Q: What does HSE06 on r2SCAN geometries give for an O atom (bonded to 1 In, 1 Ga and 2 Zn; 3.26 Å from the defect) at interstitial H (charge -1; as a hydroxyl; nearest metals Zn at 2.6 Å, Zn at 2.6 Å, Zn at 2.6 Å, Ga at 2.6 Å and Zn at 2.8 Å) in amorphous In-Ga-Zn oxide (In:Ga:Zn = 1:3:6) (remark: such values missed their lab check; a learned potential made the glass; it may ionize in a larger cell; metals trap two of the electrons, and in HSE06 such forms are almost never as stable as charge +1; includes a lasting rearrangement of the glass)?
A: The electric quadrupole coupling constant C_Q of the O-17 nucleus is 3.01 MHz.

Task: estimate the r2SCAN result for an O atom (bonded to 1 In, 1 Ga and 1 Zn; to 2 In, 1 Ga and 1 Zn without the defect; 2.83 Å from the defect) at an O vacancy (charge 0; the missing O was bonded to 1 In, 1 Ga and 1 Zn; nearest metals Zn at 1.5 Å, In at 1.6 Å, Ga at 2.6 Å, Ga at 3.3 Å and In at 3.7 Å) in amorphous InGaZnO4 generated with a cooling rate of 3 K/ps (remark: such values missed their lab check; a learned potential made the glass).
Answer: electric quadrupole coupling constant C_Q of the O-17 nucleus 4.47 MHz and quadrupole asymmetry parameter η 0.85

Task: estimate the r2SCAN result for an O atom (bonded to 2 In and 1 Ga; 2.61 Å from the defect) at an O vacancy holding one H (charge +1; as H on metal; the missing O was bonded to 2 Ga; nearest metals Ga at 1.8 Å, Ga at 2.0 Å, Ga at 2.7 Å, In at 3.3 Å and In at 3.6 Å) in amorphous In-Ga mixed oxide with a molar In-to-Ga ratio of 1:2 (remark: such values missed their lab check; a learned potential made the glass).
Answer: electric quadrupole coupling constant C_Q of the O-17 nucleus 5.64 MHz and quadrupole asymmetry parameter η 0.44

Task: estimate the r2SCAN result for an O atom (bonded to 3 Ga; 2.68 Å from the defect) at an O vacancy holding one H (charge -1; as H on metal; the missing O was bonded to 3 Ga; nearest metals Ga at 1.6 Å, Ga at 1.7 Å, Ga at 2.2 Å, Ga at 3.2 Å and Ga at 3.3 Å) in amorphous Ga-Zn mixed oxide with a molar Ga-to-Zn ratio of 5:1 (remark: such values missed their lab check; a learned potential made the glass; metals trap two of the electrons).
Answer: electric quadrupole coupling constant C_Q of the O-17 nucleus 6.11 MHz and quadrupole asymmetry parameter η 0.04

Task: estimate the LAK on r2SCAN geometries result for an O atom (bonded to 3 In; 3.59 Å from the defect) at an O vacancy holding two H (charge +2; as one H on metal and a hydroxyl; the missing O was bonded to 1 In, 2 Ga and 1 Zn; nearest metals Ga at 1.7 Å, Zn at 2.0 Å, In at 2.2 Å, Ga at 2.9 Å and In at 3.8 Å) in amorphous In-Ga-Zn oxide (In:Ga:Zn = 2:1:1) (remark: such values missed their lab check; a learned potential made the glass).
Answer: electric quadrupole coupling constant C_Q of the O-17 nucleus 5.18 MHz

Task: estimate the r2SCAN result for an O atom (bonded to 1 Ga and 3 Zn at 1.90 to 2.13 Å) in amorphous Ga-Zn mixed oxide with a molar Ga-to-Zn ratio of 1:5 (non-defective cell, melt-quench realization 7) (remark: such values missed their lab check; a learned potential made the glass).
Answer: electric quadrupole coupling constant C_Q of the O-17 nucleus -3.82 MHz and quadrupole asymmetry parameter η 0.65

Q: What does r2SCAN give for an O atom (bonded to 1 In, 1 Ga and 2 Zn; to 1 In, 1 Ga and 1 Zn without the defect; 2.25 Å from the defect) at an O vacancy holding one H (charge -1; as H on metal; the missing O was bonded to 2 In, 1 Ga and 1 Zn; nearest metals Zn at 2.0 Å, Ga at 2.1 Å, In at 2.3 Å, In at 2.5 Å and In at 3.2 Å) in amorphous indium gallium zinc oxide with an atomic ratio of In:Ga:Zn = 3:1:1 (remark: such values missed their lab check; a learned potential made the glass; it may ionize in a larger cell; metals trap two of the electrons, and in HSE06 such forms are almost never as stable as charge +1)?
A: The electric quadrupole coupling constant C_Q of the O-17 nucleus is 3.11 MHz and the quadrupole asymmetry parameter η is 0.49.

Task: estimate the LAK on r2SCAN geometries result for an O atom (bonded to 1 In and 2 Ga; 3.01 Å from the defect) at an O vacancy holding one H (charge +1; as H on metal; the missing O was bonded to 4 Ga; nearest metals Ga at 1.9 Å, Ga at 2.1 Å, Ga at 2.5 Å, Ga at 2.7 Å and Ga at 3.0 Å) in amorphous In-Ga oxide (In:Ga = 1:5) (remark: such values missed their lab check; a learned potential made the glass; the structure isn't a minimum in HSE06; includes a lasting rearrangement of the glass).
Answer: electric quadrupole coupling constant C_Q of the O-17 nucleus 5.08 MHz

Q: What does HSE06 on r2SCAN geometries give for an O atom (bonded to 3 Ga at 1.83 to 2.11 Å) in amorphous indium gallium zinc oxide with an atomic ratio of In:Ga:Zn = 1:4:1 (non-defective cell, melt-quench realization 6) (remark: such values missed their lab check; a learned potential made the glass)?
A: The electric quadrupole coupling constant C_Q of the O-17 nucleus is 4.24 MHz.

Q: What does LAK on r2SCAN geometries give for an O atom (bonded to 3 Ga; 2.97 Å from the defect) at an O vacancy (charge 0; the missing O was bonded to 2 Ga and 1 Zn; nearest metals Ga at 1.5 Å, Ga at 1.7 Å, Ga at 3.5 Å, Ga at 3.6 Å and Zn at 3.6 Å) in amorphous Ga-Zn oxide (Ga:Zn = 1:1) (remark: such values missed their lab check; a learned potential made the glass; includes a lasting rearrangement of the glass)?
A: The electric quadrupole coupling constant C_Q of the O-17 nucleus is 5.30 MHz.

Task: estimate the HSE06 on r2SCAN geometries result for an O atom (bonded to 3 In and 1 Zn at 1.89 to 2.36 Å) in amorphous In-Zn mixed oxide with a molar In-to-Zn ratio of 1:2 (non-defective cell, melt-quench realization 5) (remark: such values missed their lab check; a learned potential made the glass).
Answer: electric quadrupole coupling constant C_Q of the O-17 nucleus 1.32 MHz

Task: estimate the r2SCAN result for an O atom (bonded to 2 In and 1 Ga at 1.81 to 2.13 Å) in amorphous indium gallium zinc oxide with an atomic ratio of In:Ga:Zn = 2:3:1 (non-defective cell, melt-quench realization 6) (remark: such values missed their lab check; a learned potential made the glass).
Answer: electric quadrupole coupling constant C_Q of the O-17 nucleus 5.25 MHz and quadrupole asymmetry parameter η 0.18

Q: What does HSE06 on r2SCAN geometries give for an O atom (bonded to 3 In; 2.67 Å from the defect) at an O vacancy with one H 2.6 Å away (charge -1; as H on metal; the missing O was bonded to 3 In; the metals nearest to the vacant site are In at 1.6 Å, In at 2.2 Å, In at 2.5 Å, In at 2.8 Å and Ga at 3.0 Å) in amorphous In-Ga mixed oxide with a molar In-to-Ga ratio of 3:1 (remark: such values missed their lab check; a learned potential made the glass; it may ionize in a larger cell; metals trap two of the electrons, and in HSE06 such forms are almost never as stable as charge +1)?
A: The electric quadrupole coupling constant C_Q of the O-17 nucleus is 5.18 MHz.

Task: estimate the r2SCAN result for an O atom (bonded to 1 In and 2 Ga; 3.74 Å from the defect) at interstitial H (charge +1; as a hydroxyl; nearest metals Ga at 2.4 Å, Ga at 2.5 Å, In at 2.6 Å, In at 2.6 Å and In at 2.7 Å) in amorphous In-Ga oxide (In:Ga = 1:1) (remark: such values missed their lab check; a learned potential made the glass).
Answer: electric quadrupole coupling constant C_Q of the O-17 nucleus 5.52 MHz and quadrupole asymmetry parameter η 0.44

Q: What does LAK on r2SCAN geometries give for an O atom (bonded to 3 In and 1 Zn; 2.87 Å from the defect) (the higher in coupling of 2 such) at interstitial H (charge -1; as H on metal; nearest metals In at 1.8 Å, In at 2.0 Å, Zn at 2.9 Å, Zn at 3.1 Å and In at 3.4 Å) in amorphous In-Zn oxide (In:Zn = 2:1) (remark: such values missed their lab check; a learned potential made the glass; usually not the lowest form at this charge)?
A: The electric quadrupole coupling constant C_Q of the O-17 nucleus is 2.42 MHz.

Q: What does r2SCAN give for an O atom (neighbours In at 2.04 Å (which has 5 O), In at 2.11 Å (5 O), In at 2.14 Å (5 O); 2.62 Å from the defect) at an O vacancy (charge +2; the missing O was bonded to 4 In; nearest metals In at 2.1 Å, In at 2.4 Å, In at 2.4 Å, In at 2.7 Å and In at 3.6 Å) in amorphous In-Ga-Zn oxide (In:Ga:Zn = 10:1:1) (remark: such values missed their lab check; a learned potential made the glass)?
A: The electric quadrupole coupling constant C_Q of the O-17 nucleus is 4.22 MHz and the quadrupole asymmetry parameter η is 0.85.

Task: estimate the LAK on r2SCAN geometries result for an O atom (bonded to 4 In; 2.63 Å from the defect) at an O vacancy (charge 0; the missing O was bonded to 4 In; nearest metals In at 1.6 Å, In at 2.2 Å, In at 2.2 Å, In at 2.6 Å and In at 3.6 Å) in amorphous In-Ga mixed oxide with a molar In-to-Ga ratio of 2:1 (remark: such values missed their lab check; a learned potential made the glass).
Answer: electric quadrupole coupling constant C_Q of the O-17 nucleus -1.47 MHz

Task: estimate the r2SCAN result for an O atom (bonded to 3 In; 2.31 Å from the defect) at an O vacancy (charge +2; the missing O was bonded to 3 In; nearest metals In at 2.3 Å, In at 2.4 Å, In at 2.4 Å, In at 3.2 Å and In at 3.5 Å) in amorphous In-Zn oxide (In:Zn = 5:1) (remark: such values missed their lab check; a learned potential made the glass; the sign means little, as η is near 1).
Answer: electric quadrupole coupling constant C_Q of the O-17 nucleus -4.82 MHz and quadrupole asymmetry parameter η 0.97

Task: estimate the r2SCAN result for an O atom (bonded to 4 Zn at 1.96 to 2.01 Å) in amorphous In-Zn mixed oxide with a molar In-to-Zn ratio of 1:3 (non-defective cell, melt-quench realization 7) (remark: such values missed their lab check; a learned potential made the glass).
Answer: electric quadrupole coupling constant C_Q of the O-17 nucleus -1.45 MHz and quadrupole asymmetry parameter η 0.26

Task: estimate the r2SCAN result for an O atom (bonded to 4 In at 2.10 to 2.46 Å) in amorphous In2O3 (defect-free, quenched sample 7) (remark: such values missed their lab check; a learned potential made the glass).
Answer: electric quadrupole coupling constant C_Q of the O-17 nucleus -2.72 MHz and quadrupole asymmetry parameter η 0.85

Q: What does HSE06 on r2SCAN geometries give for an O atom (bonded to 3 Ga at 1.80 to 1.97 Å) in amorphous Ga-Zn mixed oxide with a molar Ga-to-Zn ratio of 2:1 (non-defective cell, melt-quench realization 5) (remark: such values missed their lab check; a learned potential made the glass)?
A: The electric quadrupole coupling constant C_Q of the O-17 nucleus is 6.03 MHz.

Task: estimate the LAK on r2SCAN geometries result for an O atom (bonded to 3 Ga; 3.61 Å from the defect) (the higher in coupling of 2 such) at interstitial H (charge -1; as a hydroxyl; nearest metals Ga at 2.3 Å, Ga at 2.5 Å, Ga at 2.7 Å, Ga at 2.8 Å and Ga at 3.0 Å) in amorphous Ga2O3 (a-Ga2O3) (remark: such values missed their lab check; a learned potential made the glass; metals trap two of the electrons; includes a lasting rearrangement of the glass).
Answer: electric quadrupole coupling constant C_Q of the O-17 nucleus 5.32 MHz

Task: estimate the LAK on r2SCAN geometries result for an O atom (bonded to 2 In and 2 Ga; 2.61 Å from the defect) at an O vacancy (charge 0; the missing O was bonded to 2 In, 1 Ga and 1 Zn; nearest metals In at 1.7 Å, Ga at 1.8 Å, Zn at 2.2 Å, In at 2.4 Å and In at 3.4 Å) in amorphous indium gallium zinc oxide with an atomic ratio of In:Ga:Zn = 3:2:1 (remark: such values missed their lab check; a learned potential made the glass).
Answer: electric quadrupole coupling constant C_Q of the O-17 nucleus -1.92 MHz